DFT results

When monoclinic Sr2LaCuNi2Mo2O12 (P2_1, no. 4) is calculated with r²SCAN+U, the bulk modulus B0 is 140 GPa.

We ran DFT (r2SCAN) on orthorhombic YZnWO5 (Pbam, no. 55) and found that its bulk modulus B0 is 143 GPa.

We ran r²SCAN+rVV10 on monoclinic Cs5LaBi4Te10 (C2/m, no. 12) and found that its bulk modulus B0 is 29 GPa.

We ran DFT (PBEsol) on tetragonal BaAu2O2 (I4_1/amd, no. 141) and found that its bulk modulus B0 is 72 GPa.

When rhombohedral Pt4AsTe3 (R-3m, no. 166) is calculated with DFT (r2SCAN), the bulk modulus B0 is 36 GPa.

We ran DFT (r2SCAN) on hexagonal YCoNi3B (P6/mmm, no. 191) and found that its bulk modulus B0 is 158 GPa.

When tetragonal CdIn2GeP4 (I-42m, no. 121) is calculated with r²SCAN+rVV10, the bulk modulus B0 is 73 GPa.

When Ho2ScRu2Si3 (Amm2) is calculated with DFT (r2SCAN), the bulk modulus B0 is 123 GPa.